First-principles data

wurtzite AlN with Lu on 50% of the cation sites (stress-free, one quasi-random Al24Lu24N48 cell) was studied in r2SCAN+rVV10 (remark: this method missed its lab check), where its kt2 (electromechanical coupling) equals 26.1 %.

Within PBEsol, wurtzite AlN doped with 33.3% Gd on the cation sites (film orientation (0001), -2% biaxial strain, Al32Gd16N48 simulation cell, one quasi-random structure) (remark: the same calculation in r2SCAN+rVV10 missed its lab check) is found to have a kt2 (electromechanical coupling) of 6.1 %.

Within HSE06, wurtzite ZnO with hafnium substituted on 4.17% of cation sites and a compensating cation-vacancy concentration of 4.17% of cation sites (0 GPa, Zn44Hf2O48 quasirandom supercell, single configuration) (remark: not checked against measurements) is found to have a kt2 (electromechanical coupling) of 3.7 %.

B-Y co-doped wurtzite AlN with 12.5% B and 12.5% Y on the cation sites (0 GPa, Al36B6Y6N48 quasirandom supercell, single configuration) was studied in LDA (remark: the same calculation in r2SCAN+rVV10 missed its lab check), where its kt2 (electromechanical coupling) equals 12.3 %.

Ga-La co-doped wurtzite AlN with 4.17% Ga and 4.17% La on the cation sites (0 GPa, Al44Ga2La2N48 quasirandom supercell, single configuration) was studied in PBEsol (remark: the same calculation in r2SCAN+rVV10 missed its lab check), where its kt2 (electromechanical coupling) equals 7.1 %.

Within LDA, Zn-Sn co-doped wurtzite AlN with 4.17% Zn and 4.17% Sn on the cation sites (0 GPa, Al44Zn2Sn2N48 quasirandom supercell, single configuration) (remark: the same calculation in r2SCAN+rVV10 missed its lab check) is found to have a kt2 (electromechanical coupling) of 7.6 %.

Within r2SCAN+rVV10, wurtzite GaN with Ca on 25% of the cation sites and Ge on 25% of the cation sites (stress-free, one quasi-random Ga24Ca12Ge12N48 cell) (remark: not checked against measurements) is found to have a kt2 (electromechanical coupling) of 4.6 %.

Within r2SCAN+rVV10, Be-Ti co-doped wurtzite AlN with 12.5% Be and 12.5% Ti on the cation sites (0 GPa, Al36Be6Ti6N48 quasirandom supercell, single configuration) (remark: this method missed its lab check) is found to have a kt2 (electromechanical coupling) of 12.4 %.

Within r2SCAN+rVV10, Ca-Sn co-doped wurtzite AlN with 16.7% Ca and 16.7% Sn on the cation sites (0 GPa, Al32Ca8Sn8N48 quasirandom supercell, single configuration) (remark: this method missed its lab check) is found to have a kt2 (electromechanical coupling) of 6.9 %.

wurtzite ZnO with Li on 8.33% of the cation sites and In on 8.33% of the cation sites (stress-free, one quasi-random Zn40Li4In4O48 cell) was studied in r2SCAN+rVV10 (remark: not checked against measurements), where its kt2 (electromechanical coupling) equals 10.6 %.

In-Lu co-doped wurtzite AlN with 4.17% In and 4.17% Lu on the cation sites (0 GPa, Al44In2Lu2N48 quasirandom supercell, single configuration) was studied in r2SCAN (remark: the same calculation in r2SCAN+rVV10 missed its lab check), where its kt2 (electromechanical coupling) equals 7.1 %.

Within r2SCAN, wurtzite GaN doped with 33.3% Sc on the cation sites (film orientation (0001), +1% biaxial strain, Ga32Sc16N48 simulation cell, one quasi-random structure) (remark: not checked against measurements) is found to have a kt2 (electromechanical coupling) of 13.1 %.

Within r2SCAN+rVV10, wurtzite Al0.67Sc0.33N doped with 12.5% Lu on the cation sites (0 GPa, Al26Sc16Lu6N48 quasirandom supercell, single configuration) (remark: this method missed its lab check) is found to have a kt2 (electromechanical coupling) of 28.2 %.

Within PBEsol, wurtzite Al0.67Sc0.33N doped with 16.7% Ga on the cation sites (0 GPa, Al24Sc16Ga8N48 quasirandom supercell, single configuration) (remark: the same calculation in r2SCAN+rVV10 missed its lab check) is found to have a kt2 (electromechanical coupling) of 19.5 %.

Within r2SCAN, Zn-Ti co-doped wurtzite AlN with 16.7% Zn and 16.7% Ti on the cation sites (film orientation (0001), +1% biaxial strain, Al32Zn8Ti8N48 simulation cell, one quasi-random structure) (remark: the same calculation in r2SCAN+rVV10 missed its lab check) is found to have a kt2 (electromechanical coupling) of 9.7 %.

wurtzite Al0.83Sc0.17N doped with 2.08% In on the cation sites (0 GPa, Al39Sc8InN48 quasirandom supercell, single configuration) was studied in PBEsol (remark: the same calculation in r2SCAN+rVV10 missed its lab check), where its kt2 (electromechanical coupling) equals 12.5 %.

Zn-Si co-doped wurtzite GaN with 16.7% Zn and 16.7% Si on the cation sites (film orientation (0001), 0% biaxial strain, Ga32Zn8Si8N48 simulation cell, one quasi-random structure) was studied in LDA (remark: not checked against measurements), where its kt2 (electromechanical coupling) equals 1.5 %.

wurtzite AlN with Mg on 16.7% of the cation sites and Ti on 16.7% of the cation sites ((0001) film at +3% biaxial strain, one quasi-random Al32Mg8Ti8N48 cell) was studied in PBEsol (remark: the same calculation in r2SCAN+rVV10 missed its lab check; functionals disagree widely), where its kt2 (electromechanical coupling) equals 40.0 %.

Within HSE06, wurtzite GaN doped with 16.7% Sb on the cation sites (0 GPa, Ga40Sb8N48 quasirandom supercell, single configuration) (remark: not checked against measurements) is found to have a kt2 (electromechanical coupling) of 0.1 %.

Within r2SCAN+rVV10, Sr-Si co-doped wurtzite AlN with 8.33% Sr and 8.33% Si on the cation sites (0 GPa, Al40Sr4Si4N48 quasirandom supercell, single configuration) (remark: this method missed its lab check) is found to have a kt2 (electromechanical coupling) of 4.6 %.

Within r2SCAN, wurtzite AlN with Ca on 8.33% of the cation sites and Hf on 8.33% of the cation sites ((0001) film at 0% biaxial strain, one quasi-random Al40Ca4Hf4N48 cell) (remark: the same calculation in r2SCAN+rVV10 missed its lab check) is found to have a kt2 (electromechanical coupling) of 9.0 %.

wurtzite GaN doped with 8.33% B on the cation sites (film orientation (0001), -3% biaxial strain, Ga44B4N48 simulation cell, one quasi-random structure) was studied in LDA (remark: not checked against measurements; functionals disagree widely), where its kt2 (electromechanical coupling) equals 0.2 %.

Within r2SCAN+rVV10, wz-ZnS (unstrained) (remark: not checked against measurements) is found to have a kt2 (electromechanical coupling) of 0.4 %.

wurtzite AlN with Y on 16.7% of the cation sites ((0001) film at +3% biaxial strain, one quasi-random Al40Y8N48 cell) was studied in r2SCAN+rVV10 (remark: this method missed its lab check), where its kt2 (electromechanical coupling) equals 17.3 %.